Relaxed structures from a DFT study of Ti on In's site next to a vacancy of O in In2O3 (Ia-3)

They can include metastable forms and reference structures, such as a clean host or a free molecule. Learned potentials proposed many of the starting structures, and made any amorphous part.

A periodic cell (In63O95Ti, charge +1), relaxed in HSE06:
159
Lattice="0 -10.157 -10.157 0 -10.157 10.157 -10.157 0 10.157" pbc="T T T"
In -2.184 -10.158 -7.629
In -0.001 -7.62 -7.287
O -0.968 -11.575 -6.421
O -1.429 -8.807 -6.064
In -2.535 -12.357 -5.085
In -0.004 -10.158 -5.078
O -1.419 -13.891 -4.104
O -3.696 -8.796 -4.11
O -4.129 -11.562 -3.737
O -1.361 -11.128 -3.659
O -0.959 -6.483 -3.736
In -2.189 -15.239 -2.54
In -2.898 -10.157 -2.542
In -2.182 -5.061 -2.531
In -5.076 -12.715 -2.214
In -0.003 -7.621 -2.197
O -6.646 -11.06 -1.527
O -3.723 -14.261 -1.422
O -1.363 -9.199 -1.419
O -0.963 -13.818 -1.34
O -4.132 -8.747 -1.347
O -0.991 -3.685 -1.28
O -1.404 -16.582 -0.982
O -3.746 -11.505 -0.977
O -1.425 -6.444 -0.972
In -5.065 -15.238 0.002
In -2.544 -13.039 -0.001
In -7.634 -12.374 0.002
In -0.006 -10.16 -0.004
In -5.103 -10.144 0.002
In -2.546 -7.969 0.006
In -0.016 -5.11 0.024
In -2.568 -2.898 0.019
O -3.642 -16.574 0.971
O -1.438 -11.501 0.969
O -6.529 -8.825 0.952
O -3.667 -6.429 0.971
O -1.445 -1.367 0.982
O -0.929 -18.931 1.294
O -4.105 -13.81 1.344
O -6.066 -11.583 1.3
O -0.98 -8.744 1.348
O -1.335 -14.261 1.421
O -8.825 -11.134 1.351
O -3.752 -9.192 1.42
O -6.431 -6.062 1.418
O -1.351 -4.123 1.449
O -4.126 -3.668 1.353
In -5.086 -7.617 2.197
In -0.017 -2.556 2.198
In -2.872 -15.23 2.541
In -7.294 -10.163 2.533
In -2.193 -10.156 2.545
In -2.895 -5.085 2.547
In -5.066 -12.691 2.878
In -0.016 -7.611 2.876
In -5.088 -2.549 2.889
O -3.736 -0.978 3.648
O -4.103 -16.655 3.735
O -1.329 -16.19 3.66
O -6.41 -14.264 3.657
O -9.179 -13.808 3.737
O -3.72 -11.133 3.659
O -8.822 -9.19 3.65
O -6.061 -8.744 3.72
O -4.116 -6.503 3.738
O -1.35 -6.051 3.661
O -6.424 -4.1 3.671
O -0.93 -11.556 3.755
O -3.633 -13.886 4.111
O -6.495 -11.505 4.085
O -1.415 -8.804 4.117
O -8.744 -6.405 4.109
O -3.663 -3.735 4.117
In -5.051 -0.003 5.048
In -2.523 -17.416 5.072
In -5.062 -15.222 5.071
In -7.614 -13.042 5.078
In -2.502 -12.354 5.093
In -5.075 -10.159 5.071
In -7.625 -7.958 5.075
In -2.549 -7.271 5.079
In -5.082 -5.089 5.079
In -0.009 -5.066 5.068
In -7.601 -2.859 5.121
O -8.738 -11.509 6.049
O -3.662 -8.815 6.046
O -6.472 -16.617 6.05
O -1.38 -13.845 6.114
O -6.513 -6.419 6.056
O -6.049 -13.827 6.421
O -4.086 -11.581 6.42
O -9.192 -8.743 6.42
O -0.964 -6.505 6.405
O -6.04 -3.668 6.426
O -3.713 -16.186 6.493
O -8.812 -14.284 6.507
O -1.284 -11.099 6.504
O -6.423 -9.189 6.492
O -3.734 -6.052 6.503
O -8.808 -3.999 6.53
O -6.46 -19.39 6.606
In -5.03 -17.721 7.288
In -10.155 -12.697 7.275
In -5.083 -7.618 7.277
In -7.274 -15.243 7.617
In -7.96 -10.159 7.617
In -2.883 -10.155 7.609
In -7.287 -5.068 7.622
In -10.153 -17.779 7.917
In -5.078 -12.696 7.96
O -8.804 -16.289 8.734
O -3.751 -14.268 8.739
O -6.42 -11.128 8.742
O -1.316 -9.161 8.698
O -8.816 -6.044 8.732
O -6.048 -16.654 8.811
O -9.187 -11.577 8.813
O -4.094 -8.732 8.817
O -6.05 -6.483 8.815
O -8.593 -19.177 8.974
O -6.517 -13.898 9.182
O -3.654 -11.495 9.185
O -8.74 -8.813 9.187
O -6.473 -3.695 9.182
In -7.611 -17.459 10.138
In -0.041 -10.246 10.067
In -10.155 -15.247 10.161
In -5.091 -15.234 10.165
In -7.621 -12.355 10.157
In -5.072 -10.157 10.162
In -2.523 -7.957 10.157
In -7.614 -7.276 10.154
O -8.736 -13.907 11.138
O -6.493 -8.81 11.148
O -8.742 -3.748 11.133
O -9.175 -16.689 11.478
O -6.054 -11.576 11.515
O -9.179 -6.514 11.501
O -8.819 -11.13 11.573
O -3.725 -9.176 11.584
O -6.414 -6.049 11.576
In -10.154 -12.694 12.356
In -5.068 -7.613 12.354
In -7.957 -15.236 12.707
In -7.283 -10.161 12.691
In -7.952 -5.073 12.691
O -8.813 -9.187 13.824
O -9.165 -13.77 13.923
O -6.051 -8.736 13.93
O -8.744 -6.403 14.247
O -6.523 -11.485 14.293
In -7.62 -7.913 15.184
In -10.152 -15.189 15.259
In -10.151 -10.115 15.259
O -8.537 -11.317 16.491
O -9.09 -8.723 16.578
In -10.123 -12.613 17.63
Ti -7.807 -10.032 17.674

A periodic cell (In63O95Ti, charge +2, net moment 1 μB), relaxed in HSE06:
159
Lattice="0 -10.157 -10.157 0 -10.157 10.157 -10.157 0 10.157" pbc="T T T"
In -2.214 -10.158 -7.604
In -0.008 -7.623 -7.269
O -0.98 -11.578 -6.441
O -1.437 -8.822 -6.043
In -2.537 -12.36 -5.077
In -0.001 -10.164 -5.078
O -1.417 -13.906 -4.107
O -3.728 -8.818 -4.097
O -4.121 -11.578 -3.725
O -1.359 -11.135 -3.664
O -0.97 -6.49 -3.741
In -2.186 -15.238 -2.543
In -2.885 -10.153 -2.534
In -2.218 -5.102 -2.53
In -0.017 -17.778 -2.233
In -5.047 -12.712 -2.207
O -3.728 -14.271 -1.422
O -6.502 -10.979 -1.43
O -1.346 -9.176 -1.428
O -0.965 -13.826 -1.345
O -4.103 -8.73 -1.333
O -0.968 -3.63 -1.307
O -1.42 -16.597 -0.99
O -3.704 -11.503 -0.969
O -1.409 -6.41 -0.977
In -5.07 -15.236 0.005
In -0.01 -15.25 -0.004
In -2.544 -13.046 0
In -7.584 -12.347 0.004
In -5.052 -10.128 0.031
In -2.526 -7.944 0.001
In -5.066 -5.059 0.005
In -2.558 -2.879 0.012
O -3.665 -16.581 0.983
O -1.431 -11.5 0.959
O -6.492 -8.789 0.982
O -3.65 -6.411 0.973
O -1.414 -1.342 0.955
O -0.97 -18.892 1.329
O -4.119 -13.81 1.338
O -6.052 -11.56 1.328
O -8.812 -11.105 1.289
O -0.962 -8.734 1.339
O -4.102 -3.646 1.346
O -1.348 -14.272 1.419
O -3.728 -9.166 1.428
O -6.403 -6.025 1.437
O -1.339 -4.104 1.418
In -0.006 -12.698 2.177
In -5.068 -7.606 2.209
In -0.007 -2.547 2.185
In -2.894 -15.242 2.537
In -2.208 -10.168 2.509
In -7.274 -10.14 2.53
In -2.874 -5.073 2.537
In -5.088 -12.703 2.881
In -0.013 -7.59 2.862
In -5.066 -2.542 2.882
O -3.735 -11.136 3.648
O -8.823 -9.198 3.635
O -6.394 -4.127 3.626
O -4.127 -16.675 3.743
O -1.357 -16.217 3.652
O -6.427 -14.272 3.665
O -9.18 -13.815 3.717
O -0.962 -11.578 3.745
O -6.051 -8.73 3.74
O -4.099 -6.496 3.738
O -1.341 -6.041 3.654
O -3.774 -0.977 3.675
O -3.669 -13.911 4.1
O -6.504 -11.499 4.09
O -1.467 -8.79 4.075
O -8.745 -6.41 4.115
O -3.655 -3.736 4.11
In -0.123 -10.075 5.043
In -7.555 -2.998 5.011
In -2.558 -17.444 5.077
In -5.092 -15.255 5.078
In -0.031 -15.231 5.059
In -7.615 -13.04 5.08
In -2.561 -12.375 5.054
In -5.076 -10.156 5.075
In -7.618 -7.961 5.079
In -2.555 -7.264 5.074
In -5.051 -5.101 5.08
In -5.109 -0.025 5.114
O -8.739 -11.508 6.048
O -6.509 -16.648 6.074
O -1.45 -13.909 6.058
O -3.641 -8.825 6.059
O -6.509 -6.409 6.052
O -6.047 -13.836 6.423
O -4.079 -11.583 6.422
O -9.182 -8.741 6.41
O -0.939 -6.544 6.388
O -6.029 -3.68 6.415
O -3.743 -16.219 6.499
O -8.812 -14.278 6.501
O -1.283 -11.142 6.482
O -6.411 -9.185 6.505
O -3.721 -6.062 6.508
O -8.804 -3.914 6.486
O -6.55 -19.441 6.659
In -5.072 -17.763 7.303
In -10.153 -12.698 7.277
In -0.103 -12.732 7.308
In -5.077 -7.621 7.284
In -7.278 -15.24 7.62
In -7.956 -10.156 7.617
In -2.886 -10.158 7.624
In -7.267 -5.059 7.614
Ti -7.861 -20.137 7.876
In -10.148 -7.614 7.947
In -5.082 -12.695 7.958
O -9.049 -1.262 8.444
O -8.816 -16.288 8.725
O -3.729 -14.256 8.736
O -1.274 -9.197 8.723
O -8.812 -6.009 8.704
O -6.039 -16.634 8.824
O -9.184 -11.569 8.811
O -6.416 -11.124 8.755
O -4.08 -8.732 8.825
O -6.047 -6.474 8.814
O -8.529 -19.033 9.145
O -6.505 -13.891 9.187
O -3.654 -11.489 9.188
O -8.731 -8.792 9.178
O -6.48 -3.666 9.156
In -10.155 -10.149 10.144
In -7.566 -17.374 10.191
In -7.622 -12.352 10.16
In -5.083 -10.156 10.175
In -0.041 -10.159 10.154
In -2.549 -7.948 10.173
In -7.61 -7.266 10.15
In -10.153 -5.079 10.161
O -8.743 -13.905 11.12
O -8.732 -3.706 11.101
O -6.509 -8.809 11.16
O -9.18 -16.679 11.488
O -6.067 -11.571 11.549
O -9.177 -6.482 11.494
O -8.826 -11.126 11.578
O -3.741 -9.187 11.594
O -6.423 -6.043 11.573
In -5.097 -7.627 12.375
In -7.973 -15.247 12.681
In -7.308 -10.161 12.711
In -7.957 -5.078 12.697
O -9.189 -13.816 13.89
O -8.853 -9.197 13.865
O -6.084 -8.769 13.951
O -8.74 -6.448 14.276
O -6.619 -11.486 14.372
In -10.151 -5.072 15.223
In -7.645 -7.996 15.259
O -9.134 -8.998 16.685

A periodic cell (In63O95Ti, charge +3), relaxed in HSE06:
159
Lattice="0 -10.157 -10.157 0 -10.157 10.157 -10.157 0 10.157" pbc="T T T"
In -2.198 -10.169 -7.604
In -0.005 -7.62 -7.274
O -0.972 -11.586 -6.413
O -1.447 -8.817 -6.048
In -2.527 -12.38 -5.076
In -0.006 -10.161 -5.068
O -1.409 -13.945 -4.091
O -3.764 -8.811 -4.104
O -4.122 -11.578 -3.734
O -1.363 -11.152 -3.652
O -0.963 -6.48 -3.745
In -2.199 -15.226 -2.529
In -2.897 -10.161 -2.538
In -2.186 -5.072 -2.535
In -5.045 -12.737 -2.214
In 0 -7.612 -2.205
In -0.064 -17.706 -2.075
O -6.481 -11.039 -1.57
O -3.731 -14.27 -1.416
O -1.369 -9.18 -1.421
O -4.139 -8.741 -1.352
O -0.968 -13.821 -1.335
O -0.961 -3.638 -1.317
O -3.721 -11.504 -0.973
O -1.417 -6.42 -0.976
O -1.451 -16.557 -0.948
In -5.082 -15.23 0.003
In -0.001 -15.214 0.034
In -2.551 -13.035 0.004
In -7.641 -12.386 0.037
In -5.082 -10.137 0.005
In -0.006 -10.147 -0.008
In -2.541 -7.951 -0.003
In -5.067 -5.06 0.008
In -0.008 -5.097 0.012
In -2.555 -2.901 0.009
In -0.059 -0.09 -0.014
O -6.582 -8.824 0.896
O -3.651 -16.573 0.969
O -1.431 -11.496 0.954
O -3.66 -6.425 0.97
O -1.44 -1.374 0.985
O -0.935 -18.918 1.307
O -4.118 -13.807 1.339
O -6.076 -11.56 1.285
O -1.349 -14.259 1.425
O -8.84 -11.121 1.391
O -3.765 -9.173 1.412
O -0.983 -8.743 1.363
O -6.415 -6.048 1.42
O -1.344 -4.133 1.436
O -4.1 -3.666 1.352
In -5.087 -7.605 2.194
In -0.022 -2.569 2.22
In -2.888 -15.235 2.539
In -2.229 -10.171 2.506
In -7.308 -10.144 2.529
In -2.874 -5.099 2.552
In -5.096 -12.691 2.862
In -0.008 -7.621 2.893
In -5.069 -2.561 2.881
O -3.748 -11.129 3.643
O -4.124 -16.66 3.735
O -1.344 -16.204 3.651
O -6.423 -14.264 3.657
O -9.186 -13.838 3.746
O -1.01 -11.644 3.707
O -8.833 -9.179 3.661
O -6.071 -8.736 3.698
O -4.091 -6.522 3.74
O -1.331 -6.078 3.695
O -6.407 -4.113 3.663
O -3.741 -0.998 3.66
O -3.662 -13.893 4.093
O -6.513 -11.499 4.071
O -1.387 -8.863 4.12
O -8.741 -6.398 4.109
O -3.645 -3.753 4.118
In -0.041 -10.298 4.962
In -2.55 -17.428 5.072
In -10.134 -15.253 5.091
In -5.058 -15.212 5.076
In -0.008 -15.208 5.072
In -7.617 -13.038 5.076
In -2.577 -12.375 5.08
In -5.093 -10.155 5.059
In -7.626 -7.954 5.077
In -2.529 -7.312 5.078
In -5.058 -5.101 5.076
In -7.585 -2.89 5.082
In -5.073 -0.045 5.068
O -3.659 -8.828 6.042
O -6.461 -16.599 6.059
O -1.414 -13.865 6.067
O -8.742 -11.513 6.058
O -6.49 -6.417 6.051
O -6.046 -13.816 6.421
O -4.096 -11.577 6.413
O -9.19 -8.741 6.421
O -0.837 -6.663 6.398
O -6.035 -3.672 6.419
O -6.716 -19.377 6.504
O -3.719 -16.201 6.496
O -8.808 -14.287 6.515
O -1.296 -11.104 6.489
O -6.42 -9.183 6.485
O -3.677 -6.074 6.499
O -8.801 -3.98 6.506
In -5.059 -17.732 7.295
In -10.148 -12.701 7.288
In -0.019 -12.677 7.323
In -5.076 -7.619 7.276
In -7.265 -15.211 7.628
In -7.959 -10.154 7.617
In -2.891 -10.154 7.605
In -7.276 -5.067 7.615
In -5.075 -12.69 7.962
O -8.617 -19.032 8.618
O -3.732 -14.262 8.733
O -6.414 -11.12 8.74
O -1.292 -9.191 8.734
O -8.811 -6.027 8.727
O -6.047 -16.626 8.804
O -8.812 -16.234 8.773
O -9.181 -11.575 8.83
O -4.08 -8.732 8.812
O -6.045 -6.478 8.809
O -9.106 -1.379 8.795
O -6.5 -13.885 9.192
O -3.639 -11.492 9.177
O -8.746 -8.803 9.183
O -6.491 -3.675 9.174
In -7.582 -17.391 10.137
In -7.616 -7.274 10.149
In -7.614 -12.343 10.16
In -5.072 -10.164 10.157
In -2.551 -7.97 10.181
O -8.725 -13.892 11.144
O -6.498 -8.815 11.14
O -8.752 -3.745 11.142
O -9.176 -16.687 11.477
O -6.05 -11.584 11.514
O -9.181 -6.516 11.516
O -8.83 -11.101 11.614
O -3.721 -9.195 11.578
O -6.422 -6.05 11.571
In -10.155 -12.711 12.329
In -5.055 -7.611 12.321
In -7.949 -15.238 12.709
In -7.265 -10.179 12.691
In -7.954 -5.075 12.688
O -9.169 -13.771 13.916
O -5.992 -8.781 13.865
O -8.786 -9.189 13.993
O -6.526 -11.503 14.291
O -8.71 -6.446 14.267
In -7.442 -7.888 15.084
O -8.659 -11.216 16.365
Ti -7.821 -10.26 17.809

A periodic cell (In63O95Ti, charge +1), relaxed in HSE06:
159
Lattice="0 -10.157 -10.157 0 -10.157 10.157 -10.157 0 10.157" pbc="T T T"
In -2.199 -10.157 -7.615
In -0.002 -7.622 -7.274
O -0.966 -11.578 -6.436
O -1.433 -8.819 -6.048
In -2.536 -12.353 -5.083
In -0.001 -10.161 -5.077
O -1.417 -13.897 -4.114
O -3.715 -8.809 -4.093
O -4.112 -11.57 -3.73
O -1.355 -11.128 -3.66
O -0.979 -6.507 -3.737
In -2.198 -15.235 -2.551
In -2.887 -10.154 -2.532
In -2.202 -5.084 -2.537
In -0.011 -17.774 -2.245
In -5.073 -12.702 -2.219
O -6.503 -10.989 -1.464
O -3.736 -14.262 -1.428
O -0.971 -13.825 -1.353
O -1.35 -9.178 -1.419
O -4.105 -8.728 -1.329
O -0.952 -3.622 -1.328
O -1.418 -16.591 -0.994
O -3.714 -11.501 -0.973
O -1.416 -6.408 -0.973
In -5.078 -15.228 -0.001
In -0.007 -15.249 -0.008
In -2.549 -13.042 -0.008
In -7.615 -12.338 -0.009
In -0.001 -10.154 -0.003
In -5.06 -10.129 0.028
In -2.527 -7.947 0.013
In -5.068 -5.054 0.014
In -2.548 -2.882 0.003
O -3.662 -16.576 0.973
O -1.435 -11.5 0.951
O -6.494 -8.788 0.982
O -3.654 -6.412 0.977
O -1.415 -1.346 0.956
O -0.953 -18.899 1.322
O -4.121 -13.808 1.336
O -6.06 -11.56 1.315
O -8.816 -11.109 1.336
O -1.357 -14.277 1.402
O -3.727 -9.17 1.437
O -0.968 -8.737 1.352
O -6.407 -6.018 1.447
O -1.344 -4.106 1.42
O -4.105 -3.643 1.352
In -0.014 -12.709 2.174
In -5.071 -7.604 2.214
In -0.005 -2.547 2.189
In -2.891 -15.236 2.536
In -2.196 -10.163 2.542
In -7.279 -10.145 2.532
In -2.883 -5.072 2.546
In -5.091 -12.698 2.875
In -0.003 -7.618 2.89
In -5.086 -2.536 2.893
O -1.355 -16.219 3.648
O -8.822 -9.199 3.645
O -4.117 -16.663 3.739
O -6.43 -14.274 3.662
O -9.186 -13.82 3.723
O -0.998 -11.607 3.719
O -3.751 -11.131 3.65
O -6.056 -8.736 3.737
O -4.11 -6.491 3.744
O -1.347 -6.058 3.653
O -6.447 -4.071 3.679
O -3.738 -0.97 3.665
O -3.675 -13.903 4.097
O -6.513 -11.505 4.086
O -1.393 -8.838 4.132
O -8.745 -6.428 4.108
O -3.662 -3.732 4.112
In -2.552 -17.437 5.077
In -5.087 -15.25 5.077
In -0.021 -15.241 5.068
In -7.619 -13.046 5.079
In -2.562 -12.371 5.066
In -5.086 -10.16 5.076
In -7.62 -7.962 5.081
In -2.543 -7.287 5.068
In -5.09 -5.07 5.08
In -0.002 -5.075 5.067
In -7.665 -2.83 5.077
In -5.085 -0.01 5.094
O -8.738 -11.509 6.048
O -3.655 -8.82 6.049
O -6.501 -16.639 6.076
O -1.453 -13.911 6.052
O -6.505 -6.418 6.052
O -6.05 -13.835 6.422
O -4.103 -11.581 6.419
O -9.186 -8.743 6.419
O -0.953 -6.523 6.393
O -6.065 -3.653 6.42
O -3.742 -16.21 6.503
O -8.814 -14.279 6.504
O -1.316 -11.147 6.496
O -6.419 -9.185 6.503
O -3.727 -6.053 6.494
O -8.833 -4.048 6.504
O -6.529 -19.434 6.65
In -5.069 -17.758 7.306
In -10.155 -12.697 7.274
In -0.037 -12.713 7.269
In -5.074 -7.612 7.274
In -7.276 -15.24 7.621
In -7.96 -10.157 7.619
In -2.877 -10.157 7.611
In -7.278 -5.066 7.608
Ti -7.862 -20.159 7.819
In -5.081 -12.694 7.959
In -10.152 -7.615 7.958
O -9.086 -1.275 8.588
O -8.813 -16.282 8.727
O -3.727 -14.256 8.739
O -6.417 -11.123 8.742
O -1.275 -9.184 8.722
O -8.81 -6.034 8.732
O -6.036 -16.632 8.831
O -9.186 -11.572 8.81
O -4.077 -8.731 8.813
O -6.047 -6.475 8.812
O -8.504 -19.048 9.109
O -6.503 -13.889 9.184
O -3.65 -11.49 9.183
O -8.735 -8.803 9.188
O -6.492 -3.669 9.168
In -0.027 -10.18 10.136
In -7.572 -17.379 10.189
In -7.621 -12.349 10.158
In -5.074 -10.155 10.162
In -2.538 -7.95 10.163
In -7.616 -7.266 10.156
In -10.156 -5.077 10.16
O -8.744 -13.903 11.111
O -6.495 -8.804 11.148
O -8.737 -3.713 11.11
O -9.175 -16.673 11.487
O -6.055 -11.571 11.512
O -9.184 -6.489 11.509
O -8.823 -11.128 11.58
O -3.73 -9.181 11.583
O -6.424 -6.04 11.573
In -5.085 -7.618 12.365
In -7.968 -15.224 12.709
In -7.281 -10.155 12.695
In -7.964 -5.084 12.698
O -8.809 -9.188 13.84
O -9.216 -13.828 13.881
O -6.058 -8.733 13.947
O -6.519 -11.465 14.293
O -8.739 -6.438 14.287
In -10.135 -10.221 15.211
In -7.636 -7.988 15.256
O -9.117 -8.928 16.683

A periodic cell (In63O95Ti, charge +2, net moment 1 μB), relaxed in HSE06:
159
Lattice="0 -10.157 -10.157 0 -10.157 10.157 -10.157 0 10.157" pbc="T T T"
In -2.224 -10.144 -7.593
O -0.981 -11.572 -6.439
O -1.432 -8.816 -6.039
In -2.539 -12.362 -5.079
In -0.005 -10.165 -5.074
O -1.417 -13.893 -4.105
O -3.717 -8.806 -4.108
O -4.135 -11.571 -3.732
O -1.366 -11.132 -3.659
O -0.967 -6.491 -3.745
In 0.001 -12.7 -2.877
In -2.187 -15.24 -2.546
In -2.896 -10.152 -2.543
In -2.194 -5.08 -2.547
In -0.015 -17.79 -2.249
In -5.063 -12.732 -2.22
O -3.72 -14.266 -1.423
O -6.705 -11.093 -1.447
O -1.362 -9.166 -1.428
O -0.963 -13.829 -1.338
O -4.121 -8.734 -1.347
O -0.862 -3.523 -1.322
O -1.413 -16.599 -0.992
O -3.76 -11.501 -0.978
O -1.411 -6.378 -0.987
In -0.006 -15.259 0.002
In -2.549 -13.041 0.001
In -0.006 -10.153 -0.012
In -5.075 -10.114 0.007
In -2.528 -7.936 -0.004
In -2.535 -2.85 0.001
In -0.042 -20.197 0.09
In -7.465 -12.419 0.131
O -6.525 -8.813 0.943
O -3.658 -16.575 0.981
O -1.446 -11.495 0.966
O -3.647 -6.405 0.961
O -1.397 -1.301 0.961
O -4.119 -13.81 1.34
O -8.791 -11.126 1.255
O -0.972 -8.729 1.333
O -4.097 -3.638 1.338
O -0.999 -18.837 1.357
O -1.341 -14.265 1.423
O -5.999 -11.541 1.356
O -3.741 -9.162 1.417
O -6.409 -6.046 1.413
O -1.334 -4.084 1.391
In -0.003 -12.694 2.193
In -5.071 -7.598 2.195
In -0.009 -2.538 2.186
In -2.884 -15.234 2.536
In -7.27 -10.139 2.541
In -2.196 -10.145 2.526
In -2.876 -5.061 2.527
In -5.056 -12.701 2.905
In -10.154 -7.605 2.898
In -0.02 -7.591 2.858
In -5.088 -2.55 2.882
O -8.83 -9.208 3.624
O -1.344 -6.028 3.642
O -4.115 -16.661 3.738
O -1.345 -16.209 3.65
O -6.419 -14.264 3.661
O -9.18 -13.799 3.721
O -3.722 -11.12 3.653
O -6.052 -8.731 3.719
O -4.102 -6.492 3.726
O -6.415 -4.105 3.658
O -3.762 -0.982 3.66
O -0.934 -11.552 3.765
O -3.648 -13.896 4.106
O -6.497 -11.499 4.091
O -1.435 -8.787 4.096
O -8.726 -6.418 4.09
O -3.659 -3.733 4.107
In 0.001 -15.249 5.047
In -2.546 -17.432 5.073
In -5.078 -15.237 5.073
In -7.615 -13.039 5.082
In -2.545 -12.344 5.055
In -5.073 -10.151 5.075
In -0.045 -10.076 5.091
In -7.615 -7.968 5.073
In -2.554 -7.258 5.067
In -5.069 -5.094 5.069
In -0.008 -5.059 5.064
In -7.586 -2.909 5.1
In -5.076 -0.016 5.067
O -1.44 -13.904 6.03
O -8.743 -11.509 6.05
O -6.502 -6.426 6.042
O -6.487 -16.635 6.058
O -3.643 -8.82 6.053
O -6.045 -13.833 6.422
O -4.081 -11.582 6.419
O -9.183 -8.738 6.405
O -0.961 -6.516 6.392
O -6.046 -3.683 6.427
O -3.727 -16.196 6.493
O -8.812 -14.285 6.507
O -1.29 -11.119 6.5
O -6.415 -9.192 6.493
O -3.732 -6.051 6.5
O -8.811 -4.072 6.469
O -6.475 -19.424 6.641
In -0.055 -12.751 7.181
In -5.041 -17.729 7.291
In -5.075 -7.622 7.271
In -7.276 -15.246 7.617
In -7.958 -10.159 7.615
In -2.888 -10.159 7.624
In -7.268 -5.097 7.607
In -10.149 -7.613 7.946
In -5.077 -12.694 7.956
O -8.802 -16.327 8.726
O -3.689 -14.243 8.735
O -6.42 -11.13 8.746
O -1.297 -9.2 8.735
O -8.809 -6.031 8.72
O -6.036 -16.643 8.814
O -9.19 -11.573 8.812
O -4.095 -8.734 8.818
O -6.046 -6.496 8.812
O -8.644 -19.247 9.015
O -6.495 -13.897 9.181
O -3.659 -11.485 9.189
O -8.741 -8.803 9.177
O -6.462 -3.713 9.174
In -7.589 -17.431 10.147
In -10.139 -5.067 10.148
In -5.062 -15.214 10.158
In -7.625 -12.358 10.155
In -5.09 -10.157 10.171
In -2.57 -7.938 10.152
In -7.616 -7.276 10.156
In -5.058 -5.098 10.156
O -8.74 -13.913 11.124
O -8.714 -3.718 11.126
O -6.51 -8.814 11.16
O -9.168 -16.697 11.472
O -6.07 -11.577 11.53
O -9.183 -6.482 11.489
O -8.831 -11.133 11.572
O -3.746 -9.181 11.589
O -6.42 -6.049 11.576
In -5.091 -7.62 12.369
In -7.949 -15.232 12.683
In -7.305 -10.167 12.701
In -7.953 -5.08 12.7
O -8.835 -9.19 13.837
O -9.173 -13.78 13.913
O -6.072 -8.749 13.946
O -8.75 -6.409 14.248
O -6.572 -11.486 14.329
In -7.637 -7.923 15.193
O -9.099 -8.769 16.591
O -8.606 -11.424 16.729
Ti -7.816 -10.049 17.726
